First-principles data

According to r²SCAN+rVV10, CoBiS4 (C2/m) has a mean distance from the Bi site to its 6 nearest neighbours of 2.645 Å.

According to DFT (PBEsol), Bi2GeTe4 (C2/m, No. 12) has a mean distance from the Bi site to its 6 nearest neighbours of 3.137 Å.